1. single interstitial Ru atom in a-TiSi$_{2}$O$_{6}$, charge +2 e, most stable site in each amorphous cell, cell-averaged: DFT (r2SCAN) (remark: this method missed its lab check; a learned potential made the glass) distance from Ru to its nearest atom 1.96 Å